First-principles data

r²SCAN+rVV10 gives an O vacancy near the interface of amorphous Al2O3 on bixbyite In2O3(001) (2.4 Å into the bixbyite In2O3 from interface 1, total charge 0, reaction: the O vacancy + H2 → 2 H on its cations) (remark: one path at one site in one model; not checked against measurements) an energy of the initial state with respect to the neutral site plus free H₂ of 1.35 eV and a transition-state energy relative to the isolated neutral site and gas-phase H₂ of 1.75 eV.
HISS predicts that oxygen vacancy near the a-HfO₂/a-SiO₂ interface (5.5 Å into the amorphous HfO2 from interface 1, total charge 0, reaction: the O vacancy + H2 → 2 H on its cations) (remark: one path at one site in one model; not checked against measurements) has an energy of the initial state with respect to the neutral site plus free H₂ of 0.47 eV, a transition-state energy relative to the isolated neutral site and gas-phase H₂ of 0.61 eV and a relative energy of the final state (zero: separated neutral site and H₂ gas molecule) of -1.82 eV.
r²SCAN+rVV10 gives an O vacancy near the amorphous Al₂O₃/β-Ga₂O₃(2̄01) interface (0.7 Å into the amorphous Al2O3 from interface 2, total charge 0, reaction: the O vacancy + H2 → 2 H on its cations) (remark: one path at one site in one model; not checked against measurements) an energy of the initial state with respect to the neutral site plus free H₂ of 1.54 eV, a transition-state energy relative to the isolated neutral site and gas-phase H₂ of 1.79 eV and a relative energy of the final state (zero: separated neutral site and H₂ gas molecule) of 0.03 eV.
r²SCAN gives O-vacancy defect near the interface of an amorphous SiO₂ film on amorphous InGaZnO₄ (model #2) (1.2 Å into the amorphous InGaZnO4 from interface 1, total charge 0, reaction: the O vacancy + H2 → 2 H on its cations) (remark: one path at one site in one model; not checked against measurements) an energy of the initial state with respect to the neutral site plus free H₂ of 0.15 eV and a transition-state energy relative to the isolated neutral site and gas-phase H₂ of 1.23 eV.
r²SCAN+rVV10 gives a regular Si-O bond near the interface of nitrided SiO2 on 4H-SiC(11-20) (0.7 Å into the amorphous SiO2 from interface 1, total charge 0, reaction: Si-O + H2 → Si-H + H-O) (remark: one path at one site in one model; not checked against measurements) an energy of the initial state with respect to the neutral site plus free H₂ of 0.10 eV, a transition-state energy relative to the isolated neutral site and gas-phase H₂ of 2.55 eV and a relative energy of the final state (zero: separated neutral site and H₂ gas molecule) of 1.99 eV.
r²SCAN gives an O vacancy near the interface of amorphous Al2O3 on amorphous InGaZn4O7 (0.2 Å into the amorphous Al2O3 from interface 1, total charge 0, reaction: the O vacancy + H2 → 2 H on its cations) (remark: one path at one site in one model; not checked against measurements) an energy of the initial state with respect to the neutral site plus free H₂ of 0.83 eV, a transition-state energy relative to the isolated neutral site and gas-phase H₂ of 1.42 eV and a relative energy of the final state (zero: separated neutral site and H₂ gas molecule) of 0.00 eV.
HISS gives near-interface V_O in a HfO₂/SiO₂/Si(001) heterostructure (4.5 Å into the amorphous HfO2 from interface 2, the first interface of SiO2 with HfO2, total charge 0, reaction: the O vacancy + H2 → 2 H on its cations) (remark: one path at one site in one model; not checked against measurements) an energy of the initial state with respect to the neutral site plus free H₂ of -0.05 eV, a transition-state energy relative to the isolated neutral site and gas-phase H₂ of 0.30 eV and a relative energy of the final state (zero: separated neutral site and H₂ gas molecule) of -1.89 eV.
HSE gives intact Zn–O bond near the amorphous HfO₂/amorphous InGaZn₄O₇ interface (0.2 Å into the amorphous HfO2 from interface 1, total charge 0, reaction: Zn-O + H2 → Zn-H + H-O) (remark: one path at one site in one model; an end point may not be fully relaxed; the reactants have a lower arrangement; not checked against measurements) an energy of the initial state with respect to the neutral site plus free H₂ of 2.00 eV.
r²SCAN gives oxygen vacancy near the a-HfO₂/a-In₃GaZn₂O₈ interface (2.9 Å into the amorphous In3GaZn2O8 from interface 1, total charge 0, reaction: the O vacancy + H2 → 2 H on its cations) (remark: one path at one site in one model; the reactants have a lower arrangement; not checked against measurements) an energy of the initial state with respect to the neutral site plus free H₂ of 0.95 eV.
HISS predicts that intact Zn–O bond near the amorphous Al₂O₃/amorphous InGa₃Zn₂O₈ interface (1.6 Å into the amorphous InGa3Zn2O8 from interface 1, total charge 0, reaction: Zn-O + H2 → Zn-H + H-O) (remark: one path at one site in one model; not checked against measurements) has an energy of the initial state with respect to the neutral site plus free H₂ of 0.90 eV, a transition-state energy relative to the isolated neutral site and gas-phase H₂ of 1.39 eV and a relative energy of the final state (zero: separated neutral site and H₂ gas molecule) of 1.06 eV.
r²SCAN gives oxygen vacancy near the a-Al₂O₃/a-In₃GaZn₂O₈ interface (1.3 Å into the amorphous In3GaZn2O8 from interface 1, total charge 0, reaction: the O vacancy + H2 → 2 H on its cations) (remark: one path at one site in one model; not checked against measurements) an energy of the initial state with respect to the neutral site plus free H₂ of 0.24 eV, a transition-state energy relative to the isolated neutral site and gas-phase H₂ of 0.85 eV and a relative energy of the final state (zero: separated neutral site and H₂ gas molecule) of -0.47 eV.
RPBE gives oxygen vacancy near the a-HfO₂/a-InGa₃Zn₂O₈ interface (2.6 Å into the amorphous InGa3Zn2O8 from interface 2, total charge 0, reaction: the O vacancy + H2 → 2 H on its cations) (remark: one path at one site in one model; the H2 is bound to the site; not checked against measurements) an energy of the initial state with respect to the neutral site plus free H₂ of 1.55 eV, a transition-state energy relative to the isolated neutral site and gas-phase H₂ of 1.99 eV and a relative energy of the final state (zero: separated neutral site and H₂ gas molecule) of 0.99 eV.